Computed values

## CoAl₂TeO₈ (space group Cmmm, #65)
PBEsol results
calculated band gap Eg: 0.0 eV

## gunningite (H₂ZnSO₅), neutral H vacancy defect (VH), 36 atoms per supercell
PBEsol results
M_tot per cell: 0.993 μB
largest on-site spin moment: 0.182 μB